With r2SCAN+rVV10, we obtain for a free-standing (110) film of 6 cation layers cut from tetragonal (P42/nmc) Hf0.5Zr0.5O2 (indexed on a 3.6 × 3.6 × 5.2 Å cell, Hf and Zr in alternate planes, with 2 × (O replaced by NH) on each face per 26 Å² cell) (remark: the same calculation in HSE06 missed its lab check; it may have no barrier to the lower form; sensitive to the arrangement of H; only metastable; the k-mesh can miss a band edge) a mean bulk-based ionization potential (IP) of the top and bottom surfaces of 6.08 eV. With r2SCAN+rVV10, we obtain for an M-phase (P21/c) ZrO2 (010) film with 6 layers of metal ions and vacuum on both sides (surface peroxide formed by adding 2 O to each face of the 27 Å² cell) (remark: the same calculation in HSE06 missed its lab check; the k-mesh can miss a band edge) a mean bulk-based ionization potential (IP) of the top and bottom surfaces of 8.21 eV. Calculations on a free-standing (101) film of 6 cation layers cut from polar orthorhombic (Pmn21) HfO2 (indexed on a 3.4 × 5.1 × 3.8 Å cell, 1×2 cell, with 1 × (O²⁻ added on the positive face and O²⁻ taken off on the negative face) per 52 Å² cell) with r2SCAN+rVV10 (remark: the same calculation in HSE06 missed its lab check; it may have no barrier to the lower form; only metastable; the k-mesh can miss a band edge) yield a bulk-referenced ionization potential of the positively polarized surface of 8.80 eV and an E_vac − E_VBM(bulk) at the negative polar surface of 8.24 eV.